Within HSE06 hybrid DFT, the (001) surface of Ti2Ge [I4/mmm] (7.1 Å film) (remark: doubtful: it includes the strain energy of another functional's geometry) is found to have a specific surface energy of 1.70 J/m^2. Within mBEEF, Sr₂Ni₄AlGe₃ [P4̄m2] is found to have a N(E) within ~0.4 eV of EF of 0.649 states/eV per atom.